DFT results

compound  system  theory  remark  result
amorphous indium-gallium oxide (1:1 In:Ga)  In atom (bonded to 6 O; 3.97 Å from the defect) at an O vacancy holding one H (charge -1; as H on metal; the missing O was bonded to 3 In; nearest metals In at 1.7 Å, In at 1.9 Å, In at 2.4 Å, Ga at 3.4 Å and In at 3.4 Å)  HSE06 on r2SCAN geometries  such values missed their lab check, which had only other elements; a learned potential made the glass; metals trap two of the electrons, and in HSE06 such forms are almost never as stable as charge +1  quadrupole coupling C_Q of ¹¹⁵In 230 MHz
SiHCl on Cu(111)  -  rev-vdW-DF2  -  net Bader charge on the adsorbate 0.10 e; work function change on adsorption (one adsorbate per 0.9 nm²) 0.15 eV; highest harmonic wavenumber of the adsorbate 2085 cm-1
gas-phase dissociative electron attachment e⁻ + ZnMe(NHMe) → ZnMe⁻ + NHMe  -  B2GP-PLYP-D3(BJ)//ωB97X-D3(BJ)  not checked against measurements  thermochemical threshold energy at 0 K 2.48 eV
N2H4 adsorbed on Mo(110) precovered with 5.3 Cl per nm²  1.12 nm² cell  r2SCAN+rVV10//rev-vdW-DF2  the same calculation in rev-vdW-DF2 missed its lab check on clean surfaces  adsorption energy (negative if bound) -1.48 eV; change in adsorption energy from the clean surface (positive if weaker) 0.40 eV